DFT results

[CCSD(T)//ωB97X-D3(BJ)] WSCl4 → WSCl3 + Cl (gas phase) (remark: not checked against measurements; some of this molecule's thresholds have a large triples correction): bond dissociation energy at 0 K = 2.89 eV
[transition-state theory on rev-vdW-DF2//r2SCAN+rVV10] clean (110) surface of molybdenum, reaction Mo(PhEt)2 → C16H19Mo* + H* (by C-H scission; Mo(PhEt)2 = bis(ethylbenzene)molybdenum) at a full inhibitor layer of 3-hexyne (bound by hexyne → C6H9* + ½ H2; 3.3 per nm²), cell footprint 1.54 nm², gas pressure set to 10 Pa (remark: not checked against measurements; with estimated vibrations): Arrhenius activation energy at 250 °C, relative to the adsorbed state = 1.88 eV, log10[k(250 °C)/s⁻¹] for the adsorbed precursor state reacting = -5.7, base-10 logarithm of the reverse rate coefficient in s⁻¹ at 250 °C = 5.4
[CCSD(T)//ωB97X-D3(BJ)] gas-phase dissociation Hdmap → (CH3)2NCH2C(CH3)OH + H, parent molecule: 1-dimethylamino-2-propanol (remark: not checked against measurements): bond dissociation energy at 0 K = 3.92 eV
[HSE06 on r2SCAN+rVV10 geometries] α-PbO2-type TiO2 with 2 Te for Ti in 8 formula units, one quasi-random cell, stress-free (remark: the same calculation in r2SCAN+rVV10 missed its lab check; these methods wrongly put other TiO2 phases below rutile; the α-PbO2-type cell's phonons weren't tested): ΔE vs. rutile = -46.9 meV per formula unit
[r2SCAN meta-GGA] interstitial H in amorphous Ga-Zn oxide (Ga:Zn = 1:1), charge -1, with H bonded to Zn at 1.65 Å, Zn at 1.72 Å, and 2.84 Å from the nearest O (remark: a learned potential made the glass; this method's wavenumbers just missed their lab check): frequency of the highest harmonic H mode = 1508 cm-1, net atomic charge of H from Bader analysis = -0.43 e
[RPBE on r2SCAN+rVV10 geometries] shorted FeCAP made of (111)-oriented Pca21 Hf0.5Zr0.5O2 and Ru(0001) electrodes, 6 cation planes thick, ordered alloy, hcp Ru strained to fit the film, abrupt single-domain model, polarization counted from cubic fluorite, with 1/2 O removed and 1/2 F added for each outermost cation at its top interface, polarized away from the top interface (remark: not checked against measurements; includes any change in the interface's reconstruction): energy change from the stoichiometric interface (relative to O2 and F2 at 0 K, uncorrected) = 0.00 eV per O replaced
[B2GP-PLYP-D3(BJ)//ωB97X-D3(BJ)] gas-phase dissociative ionization e⁻ + Nb(NtBu)(OH)2 → Nb(NtBu)(OH) + OH⁺ + 2 e⁻ (remark: not checked against measurements; a ground state's spin is unsure): thermochemical onset at 0 K = 18.34 eV
[HSE06 ΔSCF on r2SCAN+rVV10 geometries] clean (0001) face of Al2O3 in the alpha phase, C atom (in CH3Zn; bonded to 3 H and Zn) of reacted ZnMe2 (split into CH3Zn (on O) and CH3 (on Al)), at a coverage of 0.73/nm² (remark: its lab check passed, but had no case like this; other products may be lower): C 1s binding energy (referenced to the vacuum level of the adsorbate-free surface, calibrated to one measured line) = 287.98 eV
[PBEsol ΔSCF on r2SCAN+rVV10 geometries] pristine iridium (111) substrate, C atom (in C6H18N3Si; bonded to 3 H and N; C-N 1.48 Å; one of 5 alike) of reacted SiH(NMe2)3 (split into C6H18N3Si (on Ir) and H (on Ir)), at a coverage of 0.98/nm² (remark: not checked against measurements; other products may be lower): ΔEB(C 1s) relative to gas-phase 3DMAS (C bound to 3 H and N), with Φ of the adsorbate-free surface added to the adsorbate's EB = -0.15 eV
[transition-state theory on ωB97M-V//r2SCAN+rVV10] amorphous HfO2 with 6.7 OH/nm², HfCl4 adsorbed on a full inhibitor layer of trimethoxy(propyl)silane (bound by Si(nPr)(OMe)3 + H* → SiC5H13O2* + CH4O; 2.5 per nm²), less one molecule per cell,, surface cell area 1.19 nm² (remark: not checked against measurements; one patch of a glass that a learned potential made; with estimated vibrations): Arrhenius Ea for molecular desorption at 250 °C = 1.87 eV, log10(k_des/s⁻¹) for molecular desorption at 150 °C = -4.2, log10(k_des/s⁻¹) for molecular desorption at 250 °C = 0.1, log10(k_des/s⁻¹) for molecular desorption at 350 °C = 2.9
[a collision-limit estimate on ωB97M(2)//PBE0-D3(BJ) with Lindemann falloff] gas-phase reaction chd → cyclo[CH2CHCHCHCHCH] + H, chd: 1,3-cyclohexadiene (remark: not checked against measurements): log10 of the upper limit to the rate constant in s⁻¹ at 300 °C in 100 Pa of N2 = -12.3
[r2SCAN meta-GGA] amorphous InGaZnO_x (In/Ga/Zn molar ratio 3/2/1), Ga atom (neighbours O at 1.81, 1.85, 1.90 and 1.90 Å; nearest metal In at 2.95 Å; 3.76 Å from the defect) at an O vacancy (charge +2; the missing O was bonded to 2 In and 2 Ga; nearest metals In at 2.2 Å, Ga at 2.2 Å, Ga at 2.3 Å, In at 2.4 Å and In at 3.0 Å) (remark: such values missed their lab check; a learned potential made the glass; includes a lasting rearrangement of the glass): ⁷¹Ga quadrupole coupling constant (C_Q) = 19.1 MHz, asymmetry ηQ of the quadrupole coupling tensor = 0.29
[r2SCAN meta-GGA] bismuth-doped Si3Ge (P-4m2) containing 7.5×10²⁰ cm⁻³ of substitutional Bi_Si (2.08% of that sublattice), ordered alloy, periodic array of neutral dopants, site beside 2 Si and 2 Ge, at the undoped r2SCAN lattice, site symmetry mm2, no spin-orbit coupling (remark: not checked against measurements; another form is close in energy, and other methods may prefer it): energy of the conduction valley at 0.33 of the way from Γ to Z relative to the band edge (undoped host) = 0.189 eV, change on doping in the energy of the conduction valley at 0.33 of the way from Γ to Z relative to the band edge = -0.049 eV
[transition-state theory with Eckart tunneling on ωB97M-V//ωB97X-D3(BJ)] gas-phase reaction Si(OCH3)3(CH2CH2CH3) + cyclo[CH2SiH2CH2SiH2] → Si(OCH3)2(CH2CH2CH3)(CH2SiH2CH2SiH2OCH3), second reactant: a molecular model of a carbosilane ring of two Si; surface modeled: a low-k organosilicate (remark: not checked against measurements): log₁₀ reaction probability per collision (100 °C, high-pressure limit) = -28.3, log₁₀ reaction probability per collision (200 °C, high-pressure limit) = -23.9, log₁₀ reaction probability per collision (300 °C, high-pressure limit) = -21.0, log₁₀ reaction probability per collision (400 °C, high-pressure limit) = -18.9
[PBE0-D3(BJ)//ωB97X-D3(BJ)] gas-phase dissociative ionization e⁻ + Mo(C2Me2)(CO)4 → Mo(C2Me2)(CO)3 + CO⁺ + 2 e⁻, C2Me2: 2-butyne (remark: not checked against measurements): thermochemical onset at 0 K = 15.75 eV
[r2SCAN+rVV10] clean (0001) surface of cobalt, reaction Ru(EtCp)2 → C14H17Ru* + H* (by C-H scission; Ru(EtCp)2 = bis(ethylcyclopentadienyl)ruthenium) at a full inhibitor layer of acetic acid (bound by AcOH → C2H3O2* + ½ H2; 6.8 per nm²), surface cell area 1.47 nm² (remark: not checked against measurements; the inhibitors move aside, over an unknown barrier): adsorbed-product state energy with respect to the isolated reactants = 1.15 eV
[r2SCAN+rVV10] β-Si3N4(0001) with 6.0 NH2 and 6.0 NH per nm², reaction N-MoCl4* + NH3 → N-MoCl3(NH2)* + HCl (co-reactant's ligand exchange; following N-H* + MoCl5 → N-MoCl4* + HCl; the grafted Mo is bonded to one N of the surface; one surface proton has also moved), 1.50 nm² cell (remark: this method missed its lab check on barriers; other bonds change too): Eb,rev referenced to the adsorbed products = 0.51 eV, Ea,overall incl. desorption (largest energy increase from any state to a later one) = 1.59 eV
[DFT-LDA] TiO2 with a rutile-type crystal structure, epitaxial (001) film, +2% misfit strain, I-4 phase, ideal rutile frame with a ≤ b (remark: the same calculation in PBEsol on the r2SCAN+rVV10 structure missed its lab check; its symmetry isn't settled): aa component of the electronic dielectric tensor = 7.05, b-axis optical permittivity = 7.05, electronic (ion-clamped) permittivity along c = 8.84
[ωB97M-V/C-PCM//B3LYP-D4] the aqueous cleavage of the Si-Si bond of Si(SiH3)2(OH)-SiH3 (a cluster model of silicon) by HF2⁻, 2 further explicit waters, etchant at 1 mol/L, associative path (remark: this method missed its lab check; in ωB97M-V/SMD it lies below a neighboring minimum, so is no barrier from that side): ΔG‡ for H transfer via TS3 measured from the separated reactants at 25 °C = 59.7 kJ/mol
[ωB97M-V//ωB97X-D3(BJ)] gaseous PbO, name: lead monoxide: ground-state spin multiplicity (2S + 1) = 1
[HSE06 (relaxed in HSE06)] F on O's site in amorphous InGaZnO4 of low density (5.53 g/cm³), at an O site originally bonded to Ga at 1.87 Å, In at 2.11 Å, In at 2.24 Å, In at 2.42 Å (remark: a learned potential made the glass; not checked against measurements; one site in one model; includes a lasting rearrangement of the glass): ΔE for filling V_O with ½F2 (q = 0 → +1, EF = E_CBM, negative if favorable) = -4.28 eV, ΔE for filling V_O with ½F2 (q = +2 → +1, EF = E_CBM, negative if favorable) = -4.46 eV
[RPBE ΔSCF on r2SCAN+rVV10 geometries] clean (110) surface of RuAl, surface Ru atom (bonded to 6 Al and 4 Ru, and to Cl and Hf of the adsorbate; 0.2 Å above the adsorbate-free surface's top heavy atom) beside reacted HfCl4 (split into Cl3Hf (on Al and Ru) and Cl (on Al and Ru)), at a coverage of 1.00/nm² (remark: its lab check passed, but had no case like this; its calibration, in a metal, may not carry over; other products may be lower): Ru 3d5/2 core-level binding energy relative to EF (calibrated against one experimental peak) = 278.85 eV
[scalar-relativistic r2SCAN] an isolated pair of neutral Ga and Te atoms, lowest electronic state found, the interaction energy over the bare nuclei's repulsion (remark: not checked against measurements): V(r)/[Z₁Z₂e²/(4πε₀r)] at a separation of 1.4 Å = 0.00172, V(r)/[Z₁Z₂e²/(4πε₀r)] at a separation of 1.5 Å = 0.00115, V(r)/[Z₁Z₂e²/(4πε₀r)] at a separation of 1.6 Å = 0.000724, V(r)/[Z₁Z₂e²/(4πε₀r)] at a separation of 1.8 Å = 0.000177, V(r)/[Z₁Z₂e²/(4πε₀r)] at a separation of 2 Å = -0.000114, V(r)/[Z₁Z₂e²/(4πε₀r)] at a separation of 2.2 Å = -0.000252
[RPBE on rescaled rev-vdW-DF2 geometries] outward hopping of atomic F at the Rh(111) facet, 1.8 F atoms/nm², from its most stable site 2.15 to 4.3 Å deep to that on the surface (remark: not checked against measurements; metastable, as a structure with a displaced host atom lies lower; a lower minimum on the inner side makes the barrier from there higher; the saddle leads to a state with a displaced host atom): overall activation barrier Ea (not ZPE-corrected) = 1.44 eV
[PW6B95-D3(BJ)//ωB97X-D3(BJ)] gaseous ReF5 (remark: the singlet is spin-contaminated, so the true gap may be twice this; strong spin-orbit coupling is left out): relative energy of the singlet (triplet taken as zero) = 34.4 kJ/mol
[B2GP-PLYP-D3(BJ)//ωB97X-D3(BJ)] gas-phase dissociative electron attachment e⁻ + nPrNH2 → CH3CH2CH2NH⁻ + H, parent molecule: propylamine (remark: not checked against measurements): thermochemical onset at 0 K = 3.55 eV
[r2SCAN + a Boltzmann size-effect model] L12 TaRh3, single-crystalline, specularity parameter p = 0, average over crystal orientations (remark: not checked against measurements; its bulk resistivity comes from a calculation that missed its lab check): electrical resistivity at T = 295 K for a square cross-section interconnect line with 5 nm width = 28.2 μΩ cm, electrical resistivity at T = 295 K for a square cross-section interconnect line with 10 nm width = 18.4 μΩ cm, electrical resistivity at T = 295 K for a square cross-section interconnect line with 20 nm width = 13.3 μΩ cm, electrical resistivity at T = 295 K for a square cross-section interconnect line with 50 nm width = 10.2 μΩ cm
[r2SCAN meta-GGA] H_i in a supercell of m-HfO2(010) between Mo(110) electrode slabs, 1.2 Å from the outermost atomic plane of the electrode at interface 1, 9.4×10¹³ cm⁻² (remark: one site in one model; only its sign was checked against measurements): ΔΦB,n (> 0 when the effective work function increases) = 0.00 eV
[HSE06 hybrid DFT] N dangling bond (backed by three Ga) with O in place of the N near the interface of Al2SiO5 on GaN(0001), 1.2 Å deep in GaN, interface 2, N-face (000-1) GaN/Al2SiO5 (remark: one site in one model; not checked against measurements): passivation reaction energy (negative if exothermic) exchanging atoms with O2 molecules and N2 molecules (Fermi level at mid-gap of GaN) = -4.20 eV
[harmonic transition-state theory on r2SCAN+rVV10//rev-vdW-DF2] reaction Al(CH3CH(CH2)CH3)2(Cp)* → Al(CH3CH(CH2)CH3)(Cp)* + CH3CH(CH2)CH3* on Al-terminated θ-CuAl2(001) (remark: the same calculation in rev-vdW-DF2 missed its lab check on barriers): lg(k_fwd/s⁻¹) at 200 °C = 8.0, lg(k_fwd/s⁻¹) at 300 °C = 9.0, lg(k_fwd/s⁻¹) at 400 °C = 9.6, base-10 logarithm of the reactive sticking coefficient at 300 °C = -0.1
[ωB97M-V/SMD//B3LYP-D4 with 12 explicit outer waters] aqueous-phase [MoO2(H3SiO4)(OH)(H2O)2], octahedral, singlet, ligand bound by 1 O, protonated at O ×3; ligand, in any protonation state: silicate: sum of IAO charges on the outer-shell water molecules = 0.23 e
[optB88-vdW//rev-vdW-DF2] Pt(CH2)(CH3)2Cp adsorbed on Si-terminated PtSi(011) (axes b < a < c) (remark: the same calculation in rev-vdW-DF2 missed its lab check): energy of formation from Pt(s), CH4(g) and H2(g) = 6.81 eV